- Ga2BiSbO8 [Cmmm, no. 65]: PBEsol+D3(BJ) (remark: doubtful: it includes the strain energy of another functional's geometry) formation energy -1.54 eV/atom
- AuBiOTe [Cmme, no. 67]: PBEsol formation energy -0.54 eV/atom